DFT results

Within r2SCAN, the XPS O 1s signal of Ba4In6O13 [Iba2, no. 45] (reference: IrO2, in space group 136) is found to have an E_B referred to the valence-band maximum (VBM) of 528.58 eV, a binding energy shift ΔE_B of -1.42 eV, an initial-state component of the XPS chemical shift of -2.67 eV and a final-state contribution to the core-level shift of 1.24 eV.